According to HSE06, the Hf_i defect in m-HfO2 (charge +3, spin 1/2, about C1 symmetry, nucleus: Hf with 7 O at 2.06 to 2.19 Å, 3.28 Å from the atom with the most spin) (remark: hardly checked against measurements for such a metal; the orbital term is left out, and may be large; the isotropic part lacks core polarization) has an isotropic ¹⁷⁷Hf hyperfine coupling a of 6.18 MHz and an axial ¹⁷⁷Hf hyperfine coupling b (A∥ = a + 2b) of 0.20 MHz.